First-principles data

According to r2SCAN+D3(BJ), tetragonal Mg2SnPbO4 (I4mm) (remark: doubtful: it includes the strain energy of another functional's geometry) has an excess enthalpy over a mechanical mixture of I4mm Sn3PbO4 and I4mm Mg3PbO4 of 18.55 meV/atom.